monoclinic HfO2 (space group P21/c), Sr on Hf's site next to Ta on Hf's site, charge -2, spin 1/2, about C1 symmetry, nucleus: O with 1 Ta at 2.04 Å and 2 Hf at 2.06 to 2.12 Å, 2.04 Å from the atom with the most spin; DFT-HSE06 (remark: the sign means little, as η is near 1); quadrupole coupling eQVzz/h of ¹⁷O 1.81 MHz; field-gradient asymmetry η 1